Compound, Space group, Theory, Alloy formation enthalpy from the I-42m parent compounds Ag2ZnGeSe4 and Cu2ZnGeSe4 [meV per atom]
CuAg3Zn2Ge2Se8, C2, GGA-PBEsol, 5.937